- intermetallic Ag<sub>2</sub>Au<sub>3</sub> (I4/mmm, #139): r2SCAN ħω_p,a 8.9 eV, ħω_p,c 7.5 eV
- SmPtAs (P63/mmc): r2SCAN ħω_p,a 2.6 eV, ħω_p,c 2.6 eV
- LaMg<sub>2</sub>Sb<sub>2</sub> (lanthanum magnesium antimonide) (P-3m1, #164): r2SCAN ħω_p,a 3.9 eV, ħω_p,c 0.98 eV
- Ti<sub>3</sub>ZnC (titanium zinc carbide) (Pm-3m, #221): r2SCAN plasma frequency ω<sub>p</sub> 3.5 eV, rms electron speed at E<sub>F</sub> 0.34 ×10⁶ m/s, Allen–Dynes logarithmically averaged phonon energy 25 meV, λ-weighted rms phonon frequency √⟨ω²⟩ 32 meV, λ⟨ω²⟩ 310 meV², phonon energy at which the cumulative electron-phonon coupling λ(ω) reaches half its total 26 meV
- CaIrSi3 (I4mm): r2SCAN plasma frequency ω<sub>p</sub> 4.5 eV, rms electron speed at E<sub>F</sub> 0.60 ×10⁶ m/s, N(E<sub>F</sub>) for both spins 0.37 per eV per atom, transport e-ph coupling strength (λ<sub>tr</sub>) 0.61, median phonon energy weighted by α_tr²F(ω)/ω 20 meV, median phonon energy weighted by contribution to the resistivity at 77 K 16 meV
- TiNbP (titanium niobium phosphide) (Pnma, #62): r2SCAN plasma frequency ω<sub>p</sub> 2.8 eV, rms electron speed at E<sub>F</sub> 0.38 ×10⁶ m/s, Allen–Dynes logarithmically averaged phonon energy 25 meV, λ-weighted rms phonon frequency √⟨ω²⟩ 30 meV, λ⟨ω²⟩ 210 meV², phonon energy at which the cumulative electron-phonon coupling λ(ω) reaches half its total 24 meV
- Hf<sub>4</sub>AlAs (hafnium aluminum arsenide) (I422, #97): PBEsol + SOC plasma frequency ω<sub>p</sub> 2.8 eV, rms electron speed at E<sub>F</sub> 0.41 ×10⁶ m/s, Allen–Dynes logarithmically averaged phonon energy 14 meV, λ-weighted rms phonon frequency √⟨ω²⟩ 16 meV, λ⟨ω²⟩ 58 meV², phonon energy at which the cumulative electron-phonon coupling λ(ω) reaches half its total 13 meV
- Sc<sub>2</sub>SbSe (Pmmn, #59): r2SCAN plasma frequency ω<sub>p</sub> 3.3 eV, rms electron speed at E<sub>F</sub> 0.47 ×10⁶ m/s, Allen–Dynes logarithmically averaged phonon energy 20 meV, λ-weighted rms phonon frequency √⟨ω²⟩ 22 meV, λ⟨ω²⟩ 100 meV², phonon energy at which the cumulative electron-phonon coupling λ(ω) reaches half its total 24 meV
- Ti2Ge3Si (C2221): r2SCAN plasma frequency ω<sub>p</sub> 5.0 eV, rms electron speed at E<sub>F</sub> 0.66 ×10⁶ m/s, N(E<sub>F</sub>) for both spins 0.33 per eV per atom, electron-phonon coupling parameter λ<sub>ep</sub> 0.30, transport e-ph coupling strength (λ<sub>tr</sub>) 0.31, median phonon energy weighted by α_tr²F(ω)/ω 24 meV
- orthorhombic Y<sub>3</sub>Ge<sub>5</sub>: r2SCAN plasma frequency ω<sub>p</sub> 2.6 eV, rms electron speed at E<sub>F</sub> 0.38 ×10⁶ m/s, N(E<sub>F</sub>) for both spins 0.40 per eV per atom, electron-phonon coupling parameter λ<sub>ep</sub> 0.83, transport e-ph coupling strength (λ<sub>tr</sub>) 0.79, median phonon energy weighted by α_tr²F(ω)/ω 11 meV
- D023-ZrGa<sub>3</sub>: r2SCAN ħω_p,a 5.5 eV, ħω_p,c 3.6 eV
- intermetallic NdMg<sub>12</sub> (I4/mmm, #139): r2SCAN plasma frequency ω<sub>p</sub> 4.3 eV, rms electron speed at E<sub>F</sub> 0.71 ×10⁶ m/s, Allen–Dynes logarithmically averaged phonon energy 17 meV, λ-weighted rms phonon frequency √⟨ω²⟩ 21 meV, λ⟨ω²⟩ 94 meV², phonon energy at which the cumulative electron-phonon coupling λ(ω) reaches half its total 18 meV
- ZrTiN (zirconium titanium nitride) (Pmmn, #59): r2SCAN ħω_p,a 4.6 eV, b-axis plasma energy 3.7 eV, ħω_p,c 3.2 eV
- ThRh<sub>2</sub>B<sub>2</sub>C (I4/mmm, #139): r2SCAN ħω_p,a 4.2 eV, ħω_p,c 4.8 eV
- HfTi<sub>2</sub>N<sub>3</sub> (hafnium titanium nitride) (Immm, #71): PBEsol + SOC ħω_p,a 7.0 eV, b-axis plasma energy 7.8 eV, ħω_p,c 6.4 eV
- ScCoC<sub>2</sub> (scandium cobalt carbide) (P4/nmm, #129): r2SCAN plasma frequency ω<sub>p</sub> 2.8 eV, rms electron speed at E<sub>F</sub> 0.52 ×10⁶ m/s, N(E<sub>F</sub>) for both spins 0.11 per eV per atom, electron-phonon coupling parameter λ<sub>ep</sub> 0.10, transport e-ph coupling strength (λ<sub>tr</sub>) 0.10, median phonon energy weighted by α_tr²F(ω)/ω 42 meV
- BaLa2Te3 (P-3m1): r2SCAN ħω_p,a 3.0 eV, ħω_p,c 1.9 eV
- Co<sub>2</sub>Al<sub>2</sub>Ge (cobalt aluminum germanide) (P-3m1, #164): r2SCAN plasma frequency ω<sub>p</sub> 4.8 eV, rms electron speed at E<sub>F</sub> 0.45 ×10⁶ m/s, Allen–Dynes logarithmically averaged phonon energy 24 meV, λ-weighted rms phonon frequency √⟨ω²⟩ 27 meV, λ⟨ω²⟩ 160 meV², phonon energy at which the cumulative electron-phonon coupling λ(ω) reaches half its total 25 meV
- LuNiGe<sub>2</sub> (lutetium nickel germanide) (Cmcm, #63): r2SCAN plasma frequency ω<sub>p</sub> 4.8 eV, rms electron speed at E<sub>F</sub> 0.64 ×10⁶ m/s, N(E<sub>F</sub>) for both spins 0.36 per eV per atom, electron-phonon coupling parameter λ<sub>ep</sub> 0.51, transport e-ph coupling strength (λ<sub>tr</sub>) 0.52, median phonon energy weighted by α_tr²F(ω)/ω 12 meV
- Sc5SeS4 (R-3m): r2SCAN plasma frequency ω<sub>p</sub> 4.9 eV, rms electron speed at E<sub>F</sub> 0.54 ×10⁶ m/s, Allen–Dynes logarithmically averaged phonon energy 16 meV, λ-weighted rms phonon frequency √⟨ω²⟩ 19 meV, λ⟨ω²⟩ 320 meV², phonon energy at which the cumulative electron-phonon coupling λ(ω) reaches half its total 16 meV
- YPt<sub>5</sub>Sb (yttrium platinum antimonide) (P4/mmm, #123): PBEsol + SOC plasma frequency ω<sub>p</sub> 2.3 eV, rms electron speed at E<sub>F</sub> 0.56 ×10⁶ m/s, N(E<sub>F</sub>) for both spins 0.11 per eV per atom, electron-phonon coupling parameter λ<sub>ep</sub> 0.09, transport e-ph coupling strength (λ<sub>tr</sub>) 0.10, median phonon energy weighted by α_tr²F(ω)/ω 10 meV
- Heusler YPd<sub>2</sub>Sn: r2SCAN plasma frequency ω<sub>p</sub> 4.6 eV, rms electron speed at E<sub>F</sub> 0.58 ×10⁶ m/s, Allen–Dynes logarithmically averaged phonon energy 3.7 meV, λ-weighted rms phonon frequency √⟨ω²⟩ 5.6 meV, λ⟨ω²⟩ 61 meV², phonon energy at which the cumulative electron-phonon coupling λ(ω) reaches half its total 3.2 meV
- LaCuGa3 (I4mm): r2SCAN ħω_p,a 5.0 eV, ħω_p,c 4.0 eV
- YNi<sub>6</sub>Si<sub>4</sub> (yttrium nickel silicide) (P-6m2, #187): r2SCAN plasma frequency ω<sub>p</sub> 3.5 eV, rms electron speed at E<sub>F</sub> 0.34 ×10⁶ m/s, Allen–Dynes logarithmically averaged phonon energy 23 meV, λ-weighted rms phonon frequency √⟨ω²⟩ 28 meV, λ⟨ω²⟩ 240 meV², phonon energy at which the cumulative electron-phonon coupling λ(ω) reaches half its total 22 meV
- CoNi<sub>3</sub>Si<sub>8</sub> (cobalt nickel silicide) (Pm-3m, #221): r2SCAN plasma frequency ω<sub>p</sub> 4.8 eV, rms electron speed at E<sub>F</sub> 0.91 ×10⁶ m/s, Allen–Dynes logarithmically averaged phonon energy 25 meV, λ-weighted rms phonon frequency √⟨ω²⟩ 33 meV, λ⟨ω²⟩ 180 meV², phonon energy at which the cumulative electron-phonon coupling λ(ω) reaches half its total 29 meV
- CrB-type ScSi (Cmcm): r2SCAN plasma frequency ω<sub>p</sub> 4.0 eV, rms electron speed at E<sub>F</sub> 0.48 ×10⁶ m/s, N(E<sub>F</sub>) for both spins 0.49 per eV per atom, electron-phonon coupling parameter λ<sub>ep</sub> 0.24, transport e-ph coupling strength (λ<sub>tr</sub>) 0.27, median phonon energy weighted by α_tr²F(ω)/ω 27 meV
- SrAuSi<sub>3</sub> (strontium gold silicide) (I4mm, #107): r2SCAN plasma frequency ω<sub>p</sub> 5.1 eV, rms electron speed at E<sub>F</sub> 0.90 ×10⁶ m/s, Allen–Dynes logarithmically averaged phonon energy 19 meV, λ-weighted rms phonon frequency √⟨ω²⟩ 25 meV, λ⟨ω²⟩ 310 meV², phonon energy at which the cumulative electron-phonon coupling λ(ω) reaches half its total 18 meV
- Fe8N (I4/mmm): PBEsol ħω_p (majority spin) 2.7 eV, Fermi-level DOS of majority-spin electrons 0.29 per eV per atom, majority-spin electron–phonon coupling constant λ 0.30, transport e-ph coupling strength of majority-spin electrons 0.29, minority-spin plasma energy 2.3 eV, minority-spin DOS at E<sub>F</sub> 0.36 per eV per atom
- Rh3Zn2Sn (P-3m1): r2SCAN plasma frequency ω<sub>p</sub> 4.6 eV, rms electron speed at E<sub>F</sub> 0.67 ×10⁶ m/s, Allen–Dynes logarithmically averaged phonon energy 15 meV, λ-weighted rms phonon frequency √⟨ω²⟩ 18 meV, λ⟨ω²⟩ 23 meV², phonon energy at which the cumulative electron-phonon coupling λ(ω) reaches half its total 16 meV
- Co2Al2Si (P-3m1): r2SCAN plasma frequency ω<sub>p</sub> 5.0 eV, rms electron speed at E<sub>F</sub> 0.46 ×10⁶ m/s, Allen–Dynes logarithmically averaged phonon energy 27 meV, λ-weighted rms phonon frequency √⟨ω²⟩ 30 meV, λ⟨ω²⟩ 230 meV², phonon energy at which the cumulative electron-phonon coupling λ(ω) reaches half its total 28 meV
- Ti4BN2 (Cmcm): r2SCAN ħω_p,a 3.4 eV, b-axis plasma energy 2.7 eV, ħω_p,c 2.5 eV
- CaAg2Ge2 (I4/mmm): r2SCAN plasma frequency ω<sub>p</sub> 5.4 eV, rms electron speed at E<sub>F</sub> 0.92 ×10⁶ m/s, N(E<sub>F</sub>) for both spins 0.27 per eV per atom, electron-phonon coupling parameter λ<sub>ep</sub> 0.30, transport e-ph coupling strength (λ<sub>tr</sub>) 0.29, median phonon energy weighted by α_tr²F(ω)/ω 16 meV